Simulation summary

| crystal | case | method | remark | ⁴⁵Sc quadrupolar coupling constant C_Q [MHz] |
|---|---|---|---|---|
| 4H-SiC | Sc–Mg defect pair (ScSi–MgSi), 4H polytype, charge +1, spin 2, on the hexagonal site of Si and the quasi-cubic site of Si, about Cs symmetry, nucleus: Sc with 5 C at 2.09 to 2.87 Å, part of the defect, 2.16 Å from the atom with the most spin | PBEsol on HSE06 geometries | not checked against measurements; the ground state is unsure; not a gapped ground state in this method; the sign means little, as η is near 1 | 16.2 |